DFT results

amorphous Ga-Zn oxide (Ga:Zn = 5:1), Ga atom (bonded to 6 O; 3.78 Å from the defect) at interstitial H (charge -1; as a hydroxyl; nearest metals Ga at 2.3 Å, Ga at 2.4 Å, Ga at 2.6 Å, Zn at 2.7 Å and Ga at 3.1 Å) by r²SCAN (remark: such values missed their lab check; a learned potential made the glass; metals trap two of the electrons) => C_Q(⁷¹Ga) -16.6 MHz, asymmetry η$_{Q}$ of the quadrupole coupling tensor 0.77